Calculated properties

NH2/NH-terminated β-Si3N4(0001) with 6.0 NH2 nm⁻² and 6.0 NH nm⁻², Si atom (in H8NSi3; bonded to 3 H and N; one of 2 alike) of the adsorbed product of the step N-H* + SiH3(NSi2H6) → N-SiH2(NSi2H6)* + H2, areal coverage of 0.67 per square nanometer | r2SCAN ΔSCF on r2SCAN+rVV10 geometries (remark: its lab check passed, but had no case like this; the product may have lower forms) | core-level Si 2p3/2 binding energy (from the vacuum level of the adsorbate-free surface, calibrated to one measured line): 105.69 eV | core-level Si 2p3/2 binding-energy shift (relative to the substrate's own line): 1.02 eV | initial-state part of the Si 2p3/2 shift (relative to the substrate's own line): 0.33 eV | final-state (screening) part of the Si 2p3/2 shift (relative to the substrate's own line): 0.69 eV
pristine TiN(100), Si atom (bonded to 2 H, and to N of the surface) of intact adsorbed SiH2, areal coverage of 0.86 per square nanometer | r2SCAN ΔSCF on r2SCAN+rVV10 geometries (remark: its lab check passed, but had no case like this) | core-level Si 2p3/2 binding energy (from the Fermi level, calibrated to one measured line): 100.52 eV
bare monoclinic HfO2(001), Si atom (bonded to H and 3 C, and to Hf of the surface) of intact adsorbed SiHMe3, coverage 0.95 per nm² | r2SCAN ΔSCF on r2SCAN+rVV10 geometries (remark: its lab check passed, but had no case like this; the surface is metastable, as it has a lower form; at best metastable, as a reacted form is lower) | core-level Si 2p3/2 binding energy (from the vacuum level of the adsorbate-free surface, calibrated to one measured line): 106.37 eV
Si0.5Ge0.5(100)-2×1 with 1 ML of Cl (one on every dimer atom), surface Si atom (bonded to 2 Si and Ge, and to F of the adsorbate; 3.5 Å below the adsorbate-free surface's top heavy atom) beside reacted F2 (split into 2 × F (on Si)), areal coverage of 0.82 per square nanometer | r2SCAN ΔSCF on r2SCAN+rVV10 geometries (remark: one random arrangement of the alloy; other products may be lower) | core-level Si 2p3/2 binding energy (from the vacuum level of the adsorbate-free surface, calibrated to one measured line): 106.32 eV | core-level Si 2p3/2 binding-energy shift (relative to the substrate's own line): 1.01 eV | initial-state part of the Si 2p3/2 shift (relative to the substrate's own line): 0.63 eV | final-state (screening) part of the Si 2p3/2 shift (relative to the substrate's own line): 0.38 eV
dried amorphous SiO2, with strained, exposed Si and 1.4 free OH per nm², Si atom (bonded to 2 H and 2 N) of intact adsorbed SiH2(NHtBu)2, coverage 0.69 per nm² | r2SCAN ΔSCF on r2SCAN+rVV10 geometries (remark: its lab check passed, but had no case like this; one small patch, and a learned potential made the glass; the surface is metastable, as it has a lower form) | core-level Si 2p3/2 binding energy (from the vacuum level of the adsorbate-free surface, calibrated to one measured line): 107.81 eV | core-level Si 2p3/2 binding-energy shift (relative to the substrate's own line): -1.00 eV | initial-state part of the Si 2p3/2 shift (relative to the substrate's own line): -0.59 eV | final-state (screening) part of the Si 2p3/2 shift (relative to the substrate's own line): -0.41 eV
bare C54-TiSi2(001), surface Si atom (bonded to Si and 4 Ti, and to Hf of the adsorbate; level with the adsorbate-free surface's top heavy atom; one of 2 alike) beside reacted HfCp(NMe2)3 (split into C6H18HfN3 (on Si and Ti) and C5H5 (on Ti)), coverage 0.64 per nm² | PBEsol ΔSCF on r2SCAN+rVV10 geometries (remark: its lab check passed, but had no case like this; the thin slab distorts; the surface is metastable, as it has a lower form; other products may be lower) | core-level Si 2p3/2 binding energy (from the Fermi level, calibrated to one measured line): 98.98 eV | core-level Si 2p3/2 binding-energy shift (relative to the substrate's own line): -0.18 eV
bare TiO2 anatase (101) surface, Si atom (in SiH2; bonded to 2 H, and to 2 O of the surface) of the adsorbed product of the step SiH3* → SiH2* + H* (earlier: SiH3(NiPr2) dissociates at its bond to NiPr2), areal coverage of 0.86 per square nanometer | HSE06 ΔSCF on r2SCAN+rVV10 geometries (remark: its lab check passed, but had no case like this; the product may have lower forms) | core-level Si 2p3/2 binding energy (from the vacuum level of the adsorbate-free surface, calibrated to one measured line): 107.11 eV
Si(111) with a full monolayer of CH3 in on-top sites, surface Si atom (bonded to C and 2 Si, and to O of the adsorbate; 1.6 Å below the adsorbate-free surface's top heavy atom) beside reacted RuO4 (split into HORu (with H from the slab, on C) and 3 × O (on Si)), areal coverage of 0.87 per square nanometer | r2SCAN ΔSCF on r2SCAN+rVV10 geometries (remark: its lab check passed, but had no case like this; other products may be lower) | core-level Si 2p3/2 binding energy (from the vacuum level of the adsorbate-free surface, calibrated to one measured line): 104.16 eV | core-level Si 2p3/2 binding-energy shift (relative to the substrate's own line): 1.11 eV | initial-state part of the Si 2p3/2 shift (relative to the substrate's own line): 0.59 eV | final-state (screening) part of the Si 2p3/2 shift (relative to the substrate's own line): 0.52 eV
pristine copper (100) substrate, Si atom (in Cl2HSi; bonded to H and 2 Cl, and to 4 Cu of the surface) of reacted SiHCl3 (split into Cl2HSi (on Cu) and Cl (on Cu)), areal coverage of 0.99 per square nanometer | PBEsol ΔSCF on r2SCAN+rVV10 geometries (remark: its lab check passed, but had no case like this; other products may be lower) | core-level Si 2p3/2 binding energy (from the Fermi level, calibrated to one measured line): 101.00 eV